Zn3SeTe2 [C222] by PBE (remark: doubtful: the gap is so narrow that the bands may be inverted) -> electron effective mass 0.04 m_e
Rb2CaH2Cl2 [P4/mmm], on the lattice of K2CaH2Cl2 by WC -> electron effective mass 0.86 m_e
rock-salt silver chloride by LDA -> electron effective mass 0.25 m_e [experiment: electron mass 0.43 m_e (polaron mass, cyclotron resonance)]
W3MoSe7Te [P3m1] by LDA -> electron effective mass 0.55 m_e